Calculations on H_N at a c-type screw threading dislocation in hexagonal GaN [No. 186] (screw dislocation, b = [0001], line parallel to b, lowest-energy core configuration found, 1 defect per 10.4 Å of dislocation length) with r2SCAN yield a shortest bond length of H at the dislocation core in the +1 charge state of 1.02 Å, a net atomic charge of H at the dislocation core from Löwdin population analysis, charge state +1 of 0.28 e, a Hirshfeld moment on the H atom at the dislocation core (q = +1) of 0.01 μ_B, a distance from the dislocation core center to the most stable site, q = +1 of 0.7 Å and a Voronoi excess volume, before segregation, of its most favourable core site at charge +1 of -3.9 %.